Calculated properties

Formula; Space group; Case; Method; Remark; Result
Li2Sr2AsP; Pmc21, #26; -; LDA; doubtful: it includes the strain energy of another functional's geometry; ΔE_mix vs. Pnma LiSrAs and Pnma LiSrP 2.811 meV atom⁻¹
La5InTe4 (lanthanum indium telluride); I4/m, #87; substitutional phosphorus on the tellurium site, 1/16 substitution; PBEsol; -; ΔE_sub 0.1 eV